Calculated properties

Formula  Space group  Case  Method  Energy of formation [eV]
AlZnCu₂Sc₄  R3̄m  V_Zn⁰, 32-atom cell, from the pure elements  DFT-PBEsol  1.34